Computed values

Si: silicon with 2 Al and 1 P added, and 4 Si removed, in charge state −2, structure 1ee4a6
functional: PBEsol
energy from the start: -0.43 eV